Simulation summary

According to r2SCAN+rVV10, an unsupported (110) slab of rutile GeO2 (space group P42/mnm) containing 4 cation layers (2×1 in-plane cell, 1 excess O bonded as peroxide on each of the two surfaces per 36 Å²) (remark: not checked against measurements) has a tensile surface stress along the 5.75 Å in-plane lattice vector (compression negative) of 2.37 N/m, a surface stress ⊥ 5.75 Å cell edge (+ tensile, − compressive) of 2.96 N/m and an absolute off-diagonal component of the surface stress tensor, with one axis along the 5.75 Å cell edge of 0.00 N/m.

According to harmonic transition-state theory on RPBE//rev-vdW-DF2, the elementary step Mo((CH3)3CN)2(N(CH3)2)2(ads) → Mo((CH3)3CN)2(CH3NCH2)(N(CH3)2)(ads) + H(ads) on CH3-precovered Mo(321) (5.4 CH3 nm⁻²) (surface cell area 1.67 nm²) (remark: the barrier may be far too high, as the path may not begin at the reactant's lowest pose; the layer rearranges into a higher form than its reference, and a lower one may exist; the search may have missed a lower arrangement of the layer; may be too fast, as any rise to the separated fragments isn't counted) has a log10 of the probability of reaction per impinging gas molecule at 300 °C, provided the layer does not block it of -59.4.

At the HSE06 on r2SCAN+rVV10 geometries level, (Be, W) co-doped anatase TiO2 (1 Be_Ti + 1 W_Ti in 16 f.u.) (lowest-energy configuration found, zero stress, space group P1) (remark: not checked against measurements) shows a computed energy gap of 3.59 eV.

At the G0W0@ωB97X-D3(BJ)//ωB97X-D3(BJ) level, gaseous Cu(allyl)2 (name: bis(allyl)copper) (remark: not checked against measurements) shows a vertical ionization energy from occupied level 13 (counted from the HOMO, degenerate levels as one) of 13.0 eV, a vertical ionization energy from occupied level 14 (counted from the HOMO, degenerate levels as one) of 13.2 eV, a vertical ionization energy from occupied level 15 (counted from the HOMO, degenerate levels as one) of 13.2 eV, a vertical ionization energy from occupied level 16 (counted from the HOMO, degenerate levels as one) of 13.3 eV, a vertical ionization energy from occupied level 17 (counted from the HOMO, degenerate levels as one) of 13.4 eV and a vertical ionization energy from occupied level 18 (counted from the HOMO, degenerate levels as one) of 14.7 eV.

According to PBEsol on HSE06 geometries, the N_{O}–Al_{La} center in hexagonal lanthana in P-3m1 (charge +2, spin 1/2, on the O site with 4 La at a mean 2.39 Å, about C1 symmetry, nucleus: La with 6 O at 2.31 to 2.70 Å and 1 N at 2.65 Å, 2.65 Å from the atom with the most spin) (remark: the isotropic part lacks core polarization) has an A_iso(¹³⁹La) of -4.47 MHz and an anisotropic ¹³⁹La hyperfine coupling constant b (A∥ = a + 2b) of 3.88 MHz.

According to optB88-vdW//rev-vdW-DF2, the reaction Al(CH3)2(Cp)* → Al(CH3)2* + (Cp)* on Al-terminated RuAl(100) (remark: the same calculation in rev-vdW-DF2 missed its lab check; an adsorbate's ring lies on the surface, and has nearly left its metal) has an ETS − EIS, with the adsorbed reactant as initial state of 0.21 eV.

According to optB88-vdW//rev-vdW-DF2, the reaction HCl* + O* → OH* + Cl* on Al/Cu-terminated θ-CuAl2(101) (remark: not checked against measurements) has a reaction energy with each species adsorbed separately of -0.72 eV.

At the r2SCAN+rVV10 level, monoclinic P21/c ZrO2 co-doped with La (9.38%) and V (9.38%) on the cation sublattice (zero pressure, one Zr26La3V3O64 SQS) (remark: not checked against measurements; the polar phase is strongly distorted) shows an energy above the polar orthorhombic phase (Pca2_1) of 19.4 meV per formula unit.

According to r2SCAN+rVV10, the band of the Si-O stretch of OH bonded to Si (mixed with the bend of OH bonded to Si; motion of the slab's own bonds; 6 modes per cell) at the reacting site before the step O-H* + SiMe3(NC4H8) → O-SiMe2(NC4H8)* + CH4 on OH-terminated α-cristobalite SiO2(101) with 4.9 single Si-OH groups per nm² (cell area 1.6 nm²) (remark: such values missed their lab check in r2SCAN+rVV10) has an intensity-weighted centroid of the harmonic frequencies of 916 cm⁻¹ and a harmonic wavenumber with deuterium substituted for hydrogen of 879 cm⁻¹.

According to RPBE, CdSe in F-43m (in shear on (111) along [1-10], other stresses relaxed) has a τ_true(γ = 38.5%) of 2.51 GPa, a τ_true(γ = 40.2%) of 2.45 GPa and a τ_true(γ = 42%) of 2.34 GPa.

At the r2SCAN meta-GGA level, a Zn atom (bonded to 5 O at 1.98 to 2.30 Å) in amorphous ternary oxide containing gallium and zinc in a mole ratio of 1 to 5 (undefected host, quenched structure no. 3) (remark: such values missed their lab check; a learned potential made the glass; the sign means little, as η is near 1) shows a ⁶⁷Zn NQCC (C_Q) of -12.5 MHz and a quadrupole asymmetry parameter η of 0.91.

According to r2SCAN+rVV10//rev-vdW-DF2, the reaction SiH2I2* → SiHI2* + H* on Si-terminated C54-TiSi2(111) precovered with 3.9 (Cp) per nm² (surface cell area 1.82 nm²) (remark: the same calculation in rev-vdW-DF2 missed its lab check on clean surfaces' barriers; an adsorbed state may be short-lived; it may split as it lands; the layer has a lower arrangement that the search missed; the layer rearranges into a higher form than its reference, and a lower one may exist; only an estimate, as no saddle converged) has an ETS − EIS, with the adsorbed reactant as initial state of 1.21 eV.

At the ωB97X-D3(BJ) level, the transition state of the gas-phase protolysis WOF4 + CH3SH → WO(CH3S)F3 + HF (singlet path) shows a magnitude of ν_imag of 841 cm⁻¹ and a Hirshfeld charge of the first reactant fragment of -0.19 e.

At the r2SCAN+rVV10 with HSE06 band edges level, Sr_{Mo} in α-molybdenum ditelluride (dopant-favourable growth limit, (Δμ_Sr, Δμ_Mo) = (-4.04, -0.92) eV with respect to the elements) (remark: not converged with the cell's size; not checked against measurements) shows a ΔEf(q = 0) with the Fermi energy at the VBM of 4.95 eV.

According to r2SCAN ΔSCF, an O atom (neighbours Ga at 1.86 Å (which has 4 O), Ga at 1.86 Å (4 O), Ga at 2.08 Å (5 O), Zn at 2.38 Å (4 O); 3.11 Å from the defect) at an O vacancy holding one H (charge -1; as H on metal; the missing O was bonded to 1 In, 1 Ga and 1 Zn; nearest metals Zn at 2.2 Å, Ga at 2.2 Å, In at 2.5 Å, Ga at 2.8 Å and Zn at 3.1 Å) in a-InGaZnO (In:Ga:Zn = 1:4:1) (remark: not checked against measurements; a learned potential made the glass; it may ionize in a larger cell; metals trap two of the electrons, and in HSE06 such forms are almost never as stable as charge +1; without the cell's charged background, about 0.2 eV higher per unit of positive charge) has a ΔEB(O 1s) with respect to the pristine-film O average of 0.47 eV.

According to rev-vdW-DF2, an ordered monolayer of the amine C8H19N (R-NH2 → RNH2*, R = octyl) on adsorbate-free θ-phase TaN(0001) with Ta as the top layer (grafting density 5.38 molecules/nm², 2 per simulation cell) (remark: not checked against measurements) has a work function of the bare surface of 5.29 eV.